Crystal  Space group  Functional  Result
Lu6Ba4O13  Iba2, no. 45  r²SCAN  elastic constant (C44) 50.6 GPa; elastic constant (C55) 54.5 GPa; elastic constant (C66) 56.4 GPa
In3Ni2Ca  Cmcm, no. 63  r²SCAN  mean Bader charge (Ca) 1.34 e; mean Bader charge (Ni) -0.57 e; mean Bader charge (In) -0.07 e
Mg3Ir2Ga  Fd-3m  r²SCAN  states at the Fermi level per eV per atom of its element (Ir 5d) 0.38; states at the Fermi level per eV per atom of its element (Ga 4s) 0.12; states at the Fermi level per eV per atom of its element (Ga 4p) 0.28
C28H32Cl2MnN8O2  P-1, no. 2  r²SCAN+rVV10  elastic constant (C24) 3.1 GPa; elastic constant (C25) -2.6 GPa; elastic constant (C26) -2.7 GPa; elastic constant (C34) -0.1 GPa; elastic constant (C35) -1.1 GPa; elastic constant (C36) -1.2 GPa
Ga6Mg22Sr  Fm-3m, no. 225  r²SCAN  reflectance (450 nm) 75 %; reflectance (550 nm) 74 %; reflectance (633 nm) 72 %; reflectance (650 nm) 72 %
Bi5Pt2Ba4  P2/m, no. 10  r²SCAN+rVV10  calculated band gap with spin-orbit coupling 0.00 eV
Au3Pt2La  Imm2, no. 44  r²SCAN  states at Fermi level with spin-orbit coupling 0.19 per eV per atom
Ta4BP  P4/mcc  r²SCAN  volume 14.5 Å³/atom